- strontium yttrium oxide (SrY2O4) (Fd-3m, No. 227): r²SCAN conduction-band effective mass 0.48 m0
- CsLaZnSe3 (Cmcm, No. 63): r2SCAN+rVV10 conduction-band effective mass 0.41 m0
- Ag5AsSe4Cl2 (Amm2): r2SCAN+rVV10 conduction-band effective mass 0.24 m0
- ScInSnF6 (P3m1): r2SCAN+rVV10 conduction-band effective mass 1.10 m0
- Ba4Tb2Cd3S10 (Cmc21, No. 36): r2SCAN+rVV10 conduction-band effective mass 0.52 m0
- sodium tetrahydroxozincate (Na2Zn(OH)4) (P21/c, No. 14): r²SCAN conduction-band effective mass 0.46 m0
- C9H11N3O2S (P-1, No. 2): r2SCAN+rVV10 conduction-band effective mass 4.70 m0
- AgGaSiS4 (I-4, No. 82): r²SCAN conduction-band effective mass 0.32 m0
- LaNiB3O7 (Cmme): r2SCAN+U conduction-band effective mass 7.30 m0
- SrZnSnSe4 (Ama2, No. 40): r2SCAN+rVV10 conduction-band effective mass 0.90 m0
- FrAg3S2 (P-3m1, No. 164): r2SCAN+rVV10 conduction-band effective mass 0.55 m0
- Zn2HfO4 (C2/m, No. 12): r²SCAN conduction-band effective mass 0.38 m0
- magnesium selenide (MgSe) (P63/m, No. 176): r2SCAN+rVV10 conduction-band effective mass 0.28 m0
- Na2AgBiBr6 (R3, No. 146): r2SCAN+rVV10 conduction-band effective mass 0.84 m0
- scheelite-type lithium lutetium fluoride: r²SCAN conduction-band effective mass 0.57 m0
- Rb2SrPa2O7 (I4/mmm): r²SCAN conduction-band effective mass 21.00 m0